Simulation summary

[r2SCAN meta-GGA] ordered PbHf0.5Ti0.5O3 in P4/mmm, P4/mmm ordering, 33% unlike pairs: cell volume per atom = 13.2 Å³ per atom